Computed values

We ran vdW-DF-cx on V(Sc)⁰ in ScSbO4 [I41md] (24-atom cell, from the pure elements) (remark: doubtful: it includes the strain energy of another functional's geometry) and found that its formation energy E_f is 14.74 eV.
We ran PET-OMAD-S (machine-learned potential) on Mo(Zr)⁰ (site 2 of 2) in ordered Zr1.5Ti0.5MoN3 [P-1] (36-atom cell, from the pure elements) and found that its formation energy E_f is 2.21 eV.
When Zn(i)⁰ in La2Ru2Zn [C2/m] (30-atom cell, from the pure elements) is calculated with HSE06 (remark: doubtful: it includes the strain energy of another functional's geometry), the formation energy E_f is 1.22 eV.
When a neutral O interstitial in In8P3As5 [R3m] (48-atom cell, from the pure elements) is calculated with MACE-MPA-0 (machine-learned potential), the formation energy E_f is -1.71 eV.
When I(Cu)⁰ in a sheet of copper monoiodide (36-atom cell, I-rich) is calculated with optPBE-vdW (remark: doubtful: it includes the strain energy of another functional's geometry), the formation energy E_f is -0.42 eV.
When Hf(Nb)⁰ in LaHfNbN3 [P21/m] (24-atom cell, from the pure elements) is calculated with HSE06 (remark: doubtful: it includes the strain energy of another functional's geometry), the formation energy E_f is -0.67 eV.
We ran r2SCAN on a neutral Nb vacancy (site 4 of 6) in Nb13Au3 [Pmmm] (32-atom cell, Nb-rich) and found that its formation energy E_f is 2.94 eV.
When V(B)⁰ in InAl2BAs4 [R3m] (32-atom cell, from the pure elements) is calculated with PBEsol, the formation energy E_f is -0.96 eV.
When V(Ni)⁰ (4-fold site) in HfZrTiPdNi3As4 [P1] (33-atom cell, from the pure elements) is calculated with PET-OMat-S (machine-learned potential), the formation energy E_f is 1.03 eV.
When Pb(i)⁰ in PbSn3S4 [Pm] (32-atom cell, from the pure elements) is calculated with LDA (remark: doubtful: it includes the strain energy of another functional's geometry), the formation energy E_f is 2.36 eV.
When V(Si)⁰ in ordered Hf2CSi0.5Ge0.5 [P-6m2] (32-atom cell, from the pure elements) is calculated with r2SCAN (remark: doubtful), the formation energy E_f is 2.03 eV.
When V(W)⁰ (next to 1 S and 5 Se) in TaW3S3Se5 [Pm] (24-atom cell, from the pure elements) is calculated with r2SCAN+D3(BJ), the formation energy E_f is 4.89 eV.
We ran HSE06 on V(Fe)⁰ in FePt3 [P63/mmc] (24-atom cell, Pt-rich) (remark: doubtful: it includes the strain energy of another functional's geometry) and found that its formation energy E_f is 1.15 eV.
We ran r2SCAN on V(Mn)⁰ in Rb3MnH5 [I4/mcm] (36-atom cell, from the pure elements) (remark: not the ground state; doubtful: the cell, or its vacuum, may be too small for this result) and found that its formation energy E_f is 1.29 eV.
We ran LDA on a neutral Au vacancy (next to 4 Al, 6 Au, 3 Mg and 1 Sc) in MgScAu4Al2 [R-3m] (32-atom cell, from the pure elements) (remark: doubtful: it includes the strain energy of another functional's geometry) and found that its formation energy E_f is 1.15 eV.
When H(i)⁰ in Mg2Ru2P [C2/m] (30-atom cell, from the pure elements) is calculated with LDA (remark: doubtful: it includes the strain energy of another functional's geometry), the formation energy E_f is -0.02 eV.